| compound | symmetry | case | theory | remark | smallest-magnitude principal value of the ¹³C hyperfine tensor [MHz] | intermediate-magnitude principal value of the ¹³C hyperfine tensor [MHz] | largest-magnitude principal component of the carbon-13 HFC tensor [MHz] | core contribution to A_iso(¹³C) [MHz] |
|---|---|---|---|---|---|---|---|---|
| 4H-SiC | P63mc | S_C-N_C pair, 4H polytype, charge 0, spin 1/2, on the hexagonal site of C and the quasi-cubic site of C, about Cs symmetry, nucleus: C with 4 Si at 1.84 to 1.89 Å, 1.84 Å from the atom with the most spin | HSE06 | probably depends on the cell's size; rough, as it's sensitive to the k-mesh | 45.1 | 45.6 | 48.9 | 0.61 |
| C | Fd-3m | V_C-Mg_C pair, charge -1, spin 3/2, about C2h symmetry, nucleus: C with 4 C at 1.50 to 1.55 Å, 1.5 Å from the atom with the most spin, mean of 4 alike | HSE06 | the ground state is unsure | -3.25 | -4.79 | -5.37 | 0.05 |